First-principles data

| compound | symmetry | case | method | remark | substitution energy [eV] |
|---|---|---|---|---|---|
| FeSi-type ruthenium monosilicide | - | Co_{Si} defect, 1 out of 16 | r2SCAN+rVV10 | - | 2.41 |
| YNi3Si3 | I4/mmm | Au substituting for Ni (5-fold site), 1 in 12 | MACE-MPA-0 (machine-learned potential) | - | 1.08 |
| CaNb₃O₈ | P1 | Ti_{Nb} defect (site 3 of 3), 1 out of 9 | GGA-PBEsol | doubtful: it relaxed to a cell whose proportions differ from the given one's by over 8% | -1.69 |
| CdAl₂Te₄ | P4̄2m | Ge_{Al} defect, 1 out of 8 | r²SCAN | - | 1.91 |
| Ti4Rh3Co | P4/mmm | Hf substituting for Ti (13-fold site), 1 in 16 | r2SCAN+rVV10 | doubtful: it includes the strain energy of another functional's geometry | 0.21 |
| AgCu2Cl4 | P-42m | Zn substituting for Cu, 1 in 8 | PET-OMat-S (machine-learned potential) | - | -1.77 |
| GaAl3Sb4 | Pm | In substituting for Ga, 1 in 4 | PET-OMat-S (machine-learned potential) | - | 0.12 |
| Sr₂PtNSb | P4/mmm | Sn_{Sb} defect, 1 out of 6 | GGA-PBEsol | - | 0.85 |
| InSiTe₃ | P3̄1m | Fe_{In} defect, 1 out of 6 | LDA | doubtful: it includes the strain energy of another functional's geometry | 1.82 |
| AgBi₃O₄Br₂ | Amm2 | Pb_{Bi} defect (site 2 of 3), 1 out of 9 | r2SCAN+rVV10 | - | 1.14 |
| Nb₄VRu | P4/mmm | Pd_{Ru} defect, 1 out of 4 | r2SCAN+SOC | - | 0.73 |
| CdHg₅S₂Te₄ | P3m1 | Se_{Te} defect (site 3 of 4), 1 out of 12 | GGA-PBEsol | - | -0.27 |
| LaPd₅P | P4/mmm | As_{P} defect, 1 out of 4 | HSE | - | 0.17 |
| Y₄SiSeS₂ | P2/m | Lu_{Y} defect (next to 3 S, 1 Se and 2 Si), 1 out of 16 | HSE | - | 0.32 |
| Na₂PdS₂ | Cmc2₁ | Se_{S} defect (5-fold site), 1 out of 20 | r²SCAN | - | 0.20 |
| WSTe | F4̄3m | Br_{S} defect, 1 out of 16 | PET-OMAD-S (machine-learned potential) | - | 0.78 |
| Ti₈C₅ | R3̄m | Ir_{Ti} defect (3-fold site), 1 out of 16 | r2SCAN+SOC | - | 0.89 |
| Cs₂ScTlI₆ | R3̄ | Br_{I} defect, 1 out of 18 | r²SCAN | - | -0.64 |
| Ba2SeTe | Pmmn | Cl substituting for Se, 1 in 8 | r²SCAN | doubtful | 0.20 |
| CaGa₄O₇ | C2/c | P_{O} defect (site 1 of 4), 1 out of 14 | GGA-PBEsol | - | 5.33 |
| Mg2Cd4S3Se3 | P2/m | Te substituting for Se (next to 2 Cd and 4 Mg), 1 in 6 | PET-OMat-S (machine-learned potential) | - | 1.00 |
| Au₂Cu₂Sn | P4/mbm | Pb_{Sn} defect, 1 out of 6 | r²SCAN | - | 0.22 |
| V₂Te | P4/nmm | P_{Te} defect, 1 out of 8 | r2SCAN+D3(BJ) | - | -0.67 |
| La₂Au₃Ag | Fmmm | Hg_{Au} defect (site 1 of 2), 1 out of 18 | PET-OMAD-S (machine-learned potential) | doubtful: it relaxed to a cell whose proportions differ from the given one's by over 8% | 0.10 |
| Pb₄Sn₂STe₅ | P3m1 | Bi_{Te} defect (site 3 of 5), 1 out of 20 | r2SCAN+SOC | doubtful: it includes the strain energy of another functional's geometry | 1.36 |
| B1 magnesium selenide | - | Re_{Mg} defect, 1 out of 16 | GGA-PBEsol | - | 5.43 |
| B₄PAsSb₂ | Pmm2 | Si_{As} defect, 1 out of 8 | LDA | doubtful: it includes the strain energy of another functional's geometry | 0.25 |
| Sc₂Ga₃AlN₆ | C2/m | C_{N} defect (next to 2 Al, 1 Ga and 3 Sc), 1 out of 18 | GGA-PBEsol | - | 3.92 |
| PdTl2F6 | Fm-3m | Sn substituting for Tl, 1 in 8 | LDA | doubtful: it includes the strain energy of another functional's geometry | -0.36 |
| germanium-III | - | Nb_{Ge} defect (site 2 of 2), 1 out of 24 | HSE | doubtful: it includes the strain energy of another functional's geometry | 2.76 |
| NiZnAl₄ | Fddd | Sn_{Al} defect, 1 out of 16 | GGA-PBEsol | - | 0.33 |
| Zn₂BiVO₆ | P1̄ | As_{O} defect (site 1 of 6), 1 out of 24 | LDA | doubtful: it includes the strain energy of another functional's geometry | 6.53 |